Computed values

Q: What does HSE06 give for chalcopyrite CaGeN2?
A: The cell volume per atom is 13.2 Å^3/atom.